Simulation summary

According to DFT (r2SCAN), Ba7Ir6O19 in C2/m has a spin-spiral energy gain over the lowest collinear state of 0.0 meV per magnetic atom, a fraction of the spin-twist energy cost canceled by competing exchange interactions of 170 %, a spin-spiral turn angle between the closest neighbors that turn, measured from collinear alignment of 0.00 deg and a spin-spiral rotation angle per unit length of 0 ° per nm.
According to PBEsol+DMFT at 600 K, Na$_2$CaMn$_3$Si$_6$O$_{18}$ in P1, #1 has a magnetic-ion contribution to the states at the poorer edge of the DMFT gap (0 if there is no gap or a wide band sets it) of 51 %.
At the DFT (r2SCAN) level, Cd2Zn5FeSnS9 in Cm shows a largest site-resolved magnetic moment of 3.26 μ_B, a saturation magnetization of 0.00 T and an energy of the lowest non-ferromagnetic order relative to the ferromagnetic state of -113 meV per magnetic atom.
At the DFT (r2SCAN) level, Zr$_4$RuSi$_4$(11$\bar{2}$) in C2/m, #12 shows a surface energy γ of 1.99 J m-2.
At the r²SCAN+rVV10 level, La$_2$MgPtSe$_5$ in P2$_1$, #4 shows a net spin moment of 0.00 μB per atom.
According to DFT (r2SCAN), CaMnHf2Se6 in C2/m has a ΔH$_f$ of -1.53 eV/atom.
At the DFT (r2SCAN) level, AgHf$_2$O$_3$(BO$_3$) in C2/c, #15 shows a density of 8.39 g/cm^3, a formation energy with respect to competing phases of 48 meV/atom and a cohesive energy of 6.79 eV/atom.
According to r²SCAN+rVV10, CsAgMoS4 in P2 has a density of 3.56 g/cm^3, a formation energy with respect to competing phases of 128 meV/atom and a cohesive energy of 3.89 eV/atom.